{"formula": "bare (100) facet of MgO", "case": "band of the antisymmetric deformation of CH3 bonded to Si (mixed with the antisymmetric deformation of CH3 bonded to N; 3 modes per cell) at the reacting site after the step SiMe3(NMe2) → SiMe3* + NMe2*, 1.4 nm² cell", "xc": "r2SCAN+rVV10", "remark": "such values missed their lab check in r2SCAN+rVV10; the product may have lower forms", "harmonic wavenumber of the band's lowest mode [cm-1]": 1422, "harmonic wavenumber of the band's highest mode [cm-1]": 1439}